First-principles data

HSE06 hybrid DFT predicts that Sb substituting for Sn in CuSn2 (Fm-3m) (1 in 16) (remark: doubtful) has a substitution energy of 0.05 eV.
MACE-MPA-0 (machine-learned potential) predicts that Ni(Cu) in Ti2FePt2CuAl2 (No. 115) (1 in 4) has a substitution energy of -0.39 eV.
r2SCAN+D3(BJ) gives P(S) (site 4 of 4) in W2VReS8 (No. 25) (1 in 16) a substitution energy of 1.80 eV.
HSE06 hybrid DFT gives Ga(In) in Cu2In (No. 227) (1 in 8) a substitution energy of 0.22 eV.
HSE06 hybrid DFT predicts that H(Ga) in indium gallium zinc oxide (No. 160) (1 in 4) (remark: doubtful: it includes the strain energy of another functional's geometry) has a substitution energy of 7.32 eV.
r2SCAN+D3(BJ) gives Sr(In) in InSiTe3 (No. 162) (1 in 6) (remark: doubtful) a substitution energy of -1.76 eV.
PET-OMat-S (machine-learned potential) gives Ag substituting for Cu in NbCo2Cu (Fm-3m) (1 in 8) a substitution energy of 0.91 eV.
DFT-LDA gives Ge(Ga) (site 2 of 6) in Ga6AlSb7 (No. 8) (1 in 18) (remark: doubtful: it includes the strain energy of another functional's geometry) a substitution energy of 0.94 eV.
SevenNet-0 (machine-learned potential) predicts that As(Si) in Ge8SiC (No. 44) (1 in 5) (remark: doubtful: it relaxed to a cell whose proportions differ from the given one's by over 8%) has a substitution energy of 0.23 eV.
DFT (PBEsol) predicts that Cd(In) in Mn3Pd4In (No. 139) (1 in 4) has a substitution energy of 0.38 eV.
DFT (PBEsol) gives Bi substituting for Ge in pyrite-type GeN2 (Pa-3) (1 in 8) a substitution energy of 4.71 eV.
rMS-RPBEl predicts that Cl substituting for N (site 4 of 4) in TaNb6C3N4 (Cm) (1 in 12) (remark: doubtful: it includes the strain energy of another functional's geometry) has a substitution energy of 2.40 eV.